Within mBEEF, a strontium dopant on a calcium site in CaCuSb (space group P63/mmc) (1 in 8) is found to have a N(E) within ~0.4 eV of EF of 0.175 states/eV per atom.
Within N12-SX, a (100) slab of ordered Ga0.2Al0.8P0.8As0.2 (space group Imm2) (7.8 Å film) is found to have a computed smallest valence-to-conduction band gap at the same k-point of 2.056 eV.
Within LDA, a film with its surfaces parallel to the (010) planes of FeLiO6Pb2 (about 8 Å thick (on the ordered crystal's own axes)) (remark: not the ground state) is found to have a net magnetic moment μ of 0.34 μB/atom.
Ga5Ti3 (space group Pmmm) was studied in r2SCAN+rVV10, where its N(E) within ~0.4 eV of EF equals 0.476 states/eV per atom.
Within HSE12, a (010) slab of fergusonite gadolinium orthotantalate (space group C2/c) (16.5 Å film) is found to have a net magnetic moment μ of 1.17 μB/atom.
The (100) surface of BaZn2Sb2 (space group P4/nmm) (12.6 Å film) was studied in HSE06, where its WF equals 3.66 eV.
A neutral native zinc interstitial in Ba3Si4Zn4 (space group Immm) (33-atom cell) was studied in AM05, where its N(E) within ~0.4 eV of EF equals 0.311 states/eV per atom.
Ba3MoO6 (space group R-3) was studied in PET-MAD-S 1.6+D3(BJ) (machine-learned potential), where its elastic stiffness coefficient c44 equals 18.44 GPa, its νH equals 0.382, its aggregate compressional wave velocity VP equals 4.743 km s⁻¹, its polycrystalline transverse sound velocity equals 2.072 km s⁻¹ and its Debye temperature (elastic) equals 265.1 K.